First-principles data

Meep, on r2SCAN with the gap of HSE06 run on Ti2LaSrO5N (Pc, monoclinic) finished: zone efficiency of a planar lens at 532 nm = 68 %